Computed values

Compound; Space group; System; Functional; Remark; Result
NiO; -; isolated sheet, uniaxial strain ε_yy = +0.8%, y in-plane and ⊥ shortest lattice vector; rigid-ion Morse (force field); -; "E_strain 0.960 meV atom⁻¹; uniaxial stress (tension positive) 0.952 N/m"
Ag2GaAlO4; P-6m2; -0.8% biaxial strain in the (10-10) plane; DFT (PBE); -; "E_strain 1.794 meV atom⁻¹; avg. in-plane stress (+ = tension) -2.935 GPa"
Zn7Se2Te5; R3m; biaxially strained by -1.6% in the (0001) plane; PET-OMat-S (machine-learned potential); -; "E_strain 4.476 meV atom⁻¹; avg. in-plane stress (+ = tension) -1.634 GPa"
PrYAl4; F-43m; +2% biaxial strain in the (001) plane, other dimensions held; MACE-MPA-0 (machine-learned potential); -; "E_strain 8.257 meV atom⁻¹; avg. in-plane stress (+ = tension) 3.038 GPa"
BaSr2Ti2SnO9; P3m1; biaxially strained by +2% in the (11-20) plane; DFT (PBE); -; "E_strain 7.603 meV atom⁻¹; avg. in-plane stress (+ = tension) 4.532 GPa"
alpha-quartz SiO2; P3221; biaxially strained by -1% in the (0001) plane; non-SCC DFTB (tight binding); -; "E_strain 0.598 meV atom⁻¹; avg. in-plane stress (+ = tension) -0.785 GPa"
BaCdBiF; P4/nmm; -1% uniaxial strain along [001]; r2SCAN meta-GGA; -; "E_strain 0.246 meV atom⁻¹; axial stress under uniaxial loading (tensile positive) -0.288 GPa"
Al8P7As; Cm; +2% biaxial strain in the (010) plane; DFT (PBEsol); -; "E_strain 8.500 meV atom⁻¹; avg. in-plane stress (+ = tension) 3.174 GPa"
wolframite-type ScTaO4; -; biaxially strained by -1.5% in the (001) plane; PET-MAD-S 1.6+D3(BJ) (machine-learned potential); -; "E_strain 5.251 meV atom⁻¹; avg. in-plane stress (+ = tension) -4.975 GPa"
ordered In0.5Ga0.5S0.5Te0.5; Pmn21; +3% axial strain in the [100] direction; PET-OMAD-S (machine-learned potential); -; "E_strain 3.151 meV atom⁻¹; axial stress under uniaxial loading (tensile positive) 1.297 GPa"
Zn5SSe3Te; Imm2; +1.5% biaxial strain in the (001) plane; Stillinger-Weber (force field); -; "E_strain 3.733 meV atom⁻¹; avg. in-plane stress (+ = tension) 1.692 GPa"
Y2MnCoO6; P-6m2; +2% biaxial (11-20) strain at constant perpendicular cell length; SevenNet-l3i5 (machine-learned potential); not the ground state; "E_strain 5.935 meV atom⁻¹; avg. in-plane stress (+ = tension) 4.981 GPa"
Zr2PtNiSi4; Pm; +2% biaxial strain in the (001) plane; PET-OMat-S (machine-learned potential); -; "E_strain 7.910 meV atom⁻¹; avg. in-plane stress (+ = tension) 3.984 GPa"
ordered AlP0.6As0.4; R3m; ε = +2% along [0001], all other strain components zero; GFN1-xTB (tight binding); -; "E_strain 3.399 meV atom⁻¹; axial stress under uniaxial loading (tensile positive) 2.482 GPa"
HfTi3Si4; Pm; -1.5% uniaxial strain along [100]; PET-OMat-S (machine-learned potential); -; "E_strain 3.036 meV atom⁻¹; axial stress under uniaxial loading (tensile positive) -4.196 GPa"
Bi2O2Se; I4/mmm; -1.6% axial strain in the [001] direction; PBEsol+D3(BJ); -; "E_strain 1.696 meV atom⁻¹; axial stress under uniaxial loading (tensile positive) -1.901 GPa"
ordered In0.5Ga0.5Te; I222; biaxially strained by +1% in the (010) plane; DFT (PBE); -; "E_strain 0.658 meV atom⁻¹; avg. in-plane stress (+ = tension) 0.411 GPa"
LaCuOSe; P4/nmm; biaxially strained by -0.8% in the (001) plane; MACE-MPA-0+D3(BJ) (machine-learned potential); -; "E_strain 0.944 meV atom⁻¹; avg. in-plane stress (+ = tension) -1.100 GPa"
Heusler AuCuZn2; Fm-3m; +2% uniaxial strain along [111], other dimensions held; DFT (PBE); doubtful; "E_strain 1.199 meV atom⁻¹; axial stress under uniaxial loading (tensile positive) 2.767 GPa"
ordered W5Ge0.5Si2.5; Fmm2; +1.2% axial strain in the [010] direction; PET-MAD-S 1.6 (machine-learned potential); -; "E_strain 1.905 meV atom⁻¹; axial stress under uniaxial loading (tensile positive) 3.598 GPa"
TaMo3S5Se3; P3m1; biaxially strained by +3% in the (0001) plane; r²SCAN+D3(BJ); -; "E_strain 26.00 meV atom⁻¹; avg. in-plane stress (+ = tension) 7.069 GPa"
ScGaN2; R-3m; +1% biaxial strain in the (0001) plane, other dimensions held; DFT-LDA; -; "E_strain 3.677 meV atom⁻¹; avg. in-plane stress (+ = tension) 5.693 GPa"
Mg2AsCl; P3m1; +1.2% biaxial strain in the (0001) plane; DFT (PBEsol); -; "E_strain 2.074 meV atom⁻¹; avg. in-plane stress (+ = tension) 1.197 GPa"
NaFeO2; C2/m; biaxially strained by -1% in the (100) plane; SevenNet-0+D3(BJ) (machine-learned potential); -; "E_strain 1.439 meV atom⁻¹; avg. in-plane stress (+ = tension) -2.169 GPa"
CrTiSiN; R3m; biaxially strained by +2% in the (0001) plane; MACE-MPA-0 (machine-learned potential); -; "E_strain 6.345 meV atom⁻¹; avg. in-plane stress (+ = tension) 4.359 GPa"
Cs2PtI6; Fm-3m; biaxially strained by +2.4% in the (111) plane; r2SCAN meta-GGA; -; "E_strain 3.064 meV atom⁻¹; avg. in-plane stress (+ = tension) 0.433 GPa"
TaNbAsP; Imm2; +0.5% biaxial strain in the (100) plane; DFT-LDA; -; "E_strain 0.757 meV atom⁻¹; avg. in-plane stress (+ = tension) 1.616 GPa"
ordered AlAs0.8Sb0.2; I-4m2; biaxially strained by +0.5% in the (001) plane; PBE+D3(BJ); -; "E_strain 0.382 meV atom⁻¹; avg. in-plane stress (+ = tension) 0.507 GPa"
ordered Sb2Te0.5Se0.5; P-3m1; +0.75% axial strain in the [0001] direction; PET-OMat-S (machine-learned potential); -; "E_strain 0.183 meV atom⁻¹; axial stress under uniaxial loading (tensile positive) 0.248 GPa"
KCuH3; I4/mcm; +2.4% uniaxial strain along [110]; PBE+D3(BJ); doubtful: the cells may differ in a second way, such as a distortion that only some of them made, so their differences needn't come from the stated change; "E_strain -0.985 meV atom⁻¹; axial stress under uniaxial loading (tensile positive) -0.370 GPa"
6H-Ba4Ta2O9; P63/m; biaxially strained by +1.2% in the (0001) plane; r2SCAN meta-GGA; -; "E_strain 2.282 meV atom⁻¹; avg. in-plane stress (+ = tension) 1.721 GPa"
CrTiCN; Cm; strained +3.6% in shear between [001] and [010]; PET-OMat-S (machine-learned potential); -; "E_strain 3.576 meV atom⁻¹; τ 3.611 GPa"